Calculations on AgBr5La2S (space group Pm, #6) (temperature: 300) with r²SCAN yield a lattice thermal conductivity in its best direction at 300 K by the Boltzmann equation in r2SCAN of 0.85 W/(m K), a mean lattice thermal conductivity with one isotope of each element at 300 K by the Boltzmann equation in r2SCAN of 0.70 W/(m K), a share of the heat-carrying phonons' scattering that is by four-phonon collisions at 300 K by the Boltzmann equation in r2SCAN of 19 % and a free path beyond which half of the heat is carried at 300 K by the Boltzmann equation in r2SCAN of 7.1 nm.

Calculations on As2Hg3O8 (space group P21/c, #14) with HSE yield a theoretical band gap of 2.6 eV.

Calculations on AsAuK2 (space group Cmcm, #63) with HSE (remark: without LO-TO splitting) yield a highest zone-center phonon frequency of 212 cm⁻¹.

With r2SCAN+rVV10, we obtain for Cd3Sb4Sr3 (space group I-43d, #220) a formation energy of -0.7 eV per atom.

With PBE, from the Fermi surface, we obtain for GeNiSi2Zr (space group Cmmm, #65) a mean plasma frequency of 2.79 eV.

Calculations on H6MgSi (space group R-3, #148) with GGA-PBEsol yield a formation energy of 0.0 eV per atom.

With GGA-PBEsol, we obtain for PTi (space group P63/mmc, #194) a resistivity at 300 K of 23 μΩ cm.

Calculations on CaO4S (space group I222, #23) with HSE yield a theoretical least direct gap of 7.79 eV.

With r²SCAN, we obtain for CaCs2O4Sn (space group Cmc21, #36) a volume of 24 Å³ per atom.

With r²SCAN, we obtain for Al2WO6 (space group P-31m) (temperature: 300) a lattice thermal conductivity in its best direction at 300 K by the Boltzmann equation in r2SCAN of 25.39 W/(m K), a mean lattice thermal conductivity with one isotope of each element at 300 K by the Boltzmann equation in r2SCAN of 22.68 W/(m K), a share of the heat-carrying phonons' scattering that is by four-phonon collisions at 300 K by the Boltzmann equation in r2SCAN of 2 % and a free path beyond which half of the heat is carried at 300 K by the Boltzmann equation in r2SCAN of 64.8 nm.

Calculations on IrRuSb2 (space group P21/m, #11) with r2SCAN+rVV10 yield a density of 12.05 g/cm³, an energy above competing phases of 88 meV/atom, a cohesive energy of 5.20 eV/atom and a states at Fermi level of 0.20 per eV per atom.

With r2SCAN+rVV10, we obtain for Cs2MoSe4 (space group Pnma) a theoretical least direct gap of 1.39 eV.

Calculations on I2Pb (space group C2/m, #12) with HSE yield a theoretical band gap of 2.7 eV. In the lab, I2Pb (hexagonal, P-3m1) shows a band gap of 2.3 eV (300 K, direct).

Calculations on Ag2AlSc (space group Fm-3m, #225) with linear response in PBEsol yield an electron-phonon coupling λ of 0.34.

Calculations on Au2CdPd (space group P4/mmm, #123) (wavelength: 633, thickness: 10) with r²SCAN yield a mean absorption of a small sphere in water from 700 to 1350 nm of 3.6 μm² per μm³ and a mean ε2 of the transitions between bands from 800 to 2500 nm of 30.3.

Calculations on LiMgF3 (space group Pna21) with r2SCAN, of the electrons alone, at long wavelengths yield a refractive index of 1.406 and a birefringence of 0.000.

Calculations on GeRhTa (space group Pnma, #62) with GGA-PBE yield a density of 12.69 g/cm³, an energy above competing phases of -73 meV/atom, a cohesive energy of 6.41 eV/atom and a states at Fermi level of 0.20 per eV per atom.

Calculations on CdMgPd2 (space group P4/mmm, #123) with phonons alone in PBEsol, at 300 K yield a mean free path of electrons at 300 K of 30.8 nm.

Calculations on Y(CO3)(OH) (space group P212121, #19) with r²SCAN yield a volume of 10 Å³ per atom.

Calculations on Co2CsS6Ta (space group P-31m, #162) with r²SCAN yield a net magnetic moment of 0.0 μB per atom.

With r²SCAN, we obtain for CuGa2Ru (space group P4/mmm, #123) a formation energy of -0.2 eV per atom.

With r2SCAN+rVV10, we obtain for BaSSnTe (space group P4/nmm, #129) a density of 5.32 g/cm³, an energy above competing phases of 51 meV/atom and a cohesive energy of 4.13 eV/atom.

Calculations on Cl2O11Te4Th2 (space group P-1, #2) with r2SCAN, of the electrons alone, at long wavelengths yield a birefringence of 0.201 and a refractive index of 2.019.

Calculations on BrLiPbSe (space group P4/nmm, #129) with optB86b-vdW yield a density of 5.91 g/cm³ and an energy above competing phases of 68 meV/atom.

With HSE, we obtain for half-Heusler LiMgSb (space group F-43m) a volume of 24 Å³ per atom.

Calculations on BaI2 (space group Pmn21, #31) with at 0 K, r2SCAN+rVV10 yield a largest clamped Pockels coefficient r of 4.39 pm/V, a clamped n³r in the best direction of 28.5 pm/V and a largest clamped n³r over the permittivity along the field of 4.33 pm/V.

With GGA-PBEsol, we obtain for HNRa (space group I4mm, #107) a density of 7.21 g/cm³.

With r2SCAN, of the electrons alone, we obtain for O2Te (space group Pmc21, #26) a birefringence of 0.218 and a refractive index of 2.188. Experiment gives O2Te (phase not stated) a refractive index of 2.35 (visible). Experiment gives O2Te (tellurite, Pbca) a size of the birefringence of 0.35 (single crystal, at 671 nm).

Calculations on orthorhombic PdSe2 with GLLB-SC yield a theoretical excess of the least direct gap over the band gap in GLLB-SC of 0.66 eV.

With anisotropic Eliashberg theory in PBEsol, we obtain for Cu2ILa2 (space group P-6m2, #187) a superconducting temperature by anisotropic Eliashberg theory of 0.9 K.

Calculations on ClHY (space group R-3m, #166) with r2SCAN, for the best-conducting or the mean polarisation yield a photon energy at which transitions between bands give an ε2 of 1 for the best-conducting or the mean polarisation of 0.35 eV.

With r²SCAN, we obtain for L21 AlNi2Zr a phonon-limited resistivity at 300 K along the best direction in r2SCAN of 57.94 μΩ cm, a ratio of the highest to the lowest resistivity by direction in r2SCAN of 1, a phonon-limited resistivity at 77 K by Ziman's formula in r2SCAN of 12.17 μΩ cm, a rise of the phonon-limited resistivity with temperature at 300 K in r2SCAN of 0.35 % per K, a Drude lifetime of the electrons at 300 K in r2SCAN of 4.1 fs and a plasma energy in r2SCAN of 4.53 eV.